Q: What does a collision-limit estimate on PBE0-D3(BJ) give for the gas-phase reaction [InF]2 → 2 InF (remark: not checked against measurements)?
A: The common logarithm of an upper bound on the high-pressure-limit rate constant in s⁻¹ at 200 °C is 2.3, the common logarithm of an upper bound on the high-pressure-limit rate constant in s⁻¹ at 300 °C is 4.7 and the common logarithm of an upper bound on the high-pressure-limit rate constant in s⁻¹ at 400 °C is 6.4.

Task: estimate the a collision-limit estimate on PBE0-D3(BJ) result for the gas-phase reaction SbMe2(OSiMe3) → SbMe2 + OSiMe3 (remark: not checked against measurements).
Answer: common logarithm of an upper bound on the high-pressure-limit rate constant in s⁻¹ at 200 °C -19.3, common logarithm of an upper bound on the high-pressure-limit rate constant in s⁻¹ at 300 °C -12.6 and common logarithm of an upper bound on the high-pressure-limit rate constant in s⁻¹ at 400 °C -7.9

Task: estimate the a collision-limit estimate on PBE0-D3(BJ) result for the gas-phase reaction Cu(NMe2) → Cu + NMe2 (remark: not checked against measurements).
Answer: common logarithm of an upper bound on the high-pressure-limit rate constant in s⁻¹ at 200 °C -2.0, common logarithm of an upper bound on the high-pressure-limit rate constant in s⁻¹ at 300 °C 1.2 and common logarithm of an upper bound on the high-pressure-limit rate constant in s⁻¹ at 400 °C 3.4

Q: What does a collision-limit estimate on CCSD(T)//PBE0-D3(BJ) give for the gas-phase reaction IrCp(CO)(PH3) → IrCp(CO) + PH3 (remark: not checked against measurements; a ground state's spin is unsure)?
A: The common logarithm of an upper bound on the high-pressure-limit rate constant in s⁻¹ at 200 °C is -9.1, the common logarithm of an upper bound on the high-pressure-limit rate constant in s⁻¹ at 300 °C is -4.3 and the common logarithm of an upper bound on the high-pressure-limit rate constant in s⁻¹ at 400 °C is -0.9.

Q: What does a collision-limit estimate on PBE0-D3(BJ) give for the gas-phase reaction Zn(OH) → Zn + OH (remark: not checked against measurements)?
A: The common logarithm of an upper bound on the high-pressure-limit rate constant in s⁻¹ at 200 °C is -4.8, the common logarithm of an upper bound on the high-pressure-limit rate constant in s⁻¹ at 300 °C is -1.4 and the common logarithm of an upper bound on the high-pressure-limit rate constant in s⁻¹ at 400 °C is 1.0.

Q: What does a collision-limit estimate on CCSD(T)//PBE0-D3(BJ) give for the gas-phase reaction ZrCl2(NH2)2 → ZrCl(NH2)2 + Cl (remark: not checked against measurements)?
A: The common logarithm of an upper bound on the high-pressure-limit rate constant in s⁻¹ at 200 °C is -37.3, the common logarithm of an upper bound on the high-pressure-limit rate constant in s⁻¹ at 300 °C is -27.9 and the common logarithm of an upper bound on the high-pressure-limit rate constant in s⁻¹ at 400 °C is -21.3.

Task: estimate the a collision-limit estimate on PBE0-D3(BJ) result for the gas-phase reaction Ge(OMe)2 → Ge(OMe) + OMe (remark: not checked against measurements).
Answer: common logarithm of an upper bound on the high-pressure-limit rate constant in s⁻¹ at 200 °C -21.9, common logarithm of an upper bound on the high-pressure-limit rate constant in s⁻¹ at 300 °C -14.8 and common logarithm of an upper bound on the high-pressure-limit rate constant in s⁻¹ at 400 °C -9.9

Q: What does a collision-limit estimate on r2SCAN-D4//PBE0-D3(BJ) give for the gas-phase reaction SbH2(OtBu) → SbH2 + OtBu (remark: not checked against measurements)?
A: The common logarithm of an upper bound on the high-pressure-limit rate constant in s⁻¹ at 200 °C is -8.9, the common logarithm of an upper bound on the high-pressure-limit rate constant in s⁻¹ at 300 °C is -4.2 and the common logarithm of an upper bound on the high-pressure-limit rate constant in s⁻¹ at 400 °C is -0.8.